Computed values

1. Cs₄Zn₃F₁₀ (space group #64): r²SCAN band gap Eg neglecting spin-orbit coupling (r2SCAN) 5.60 eV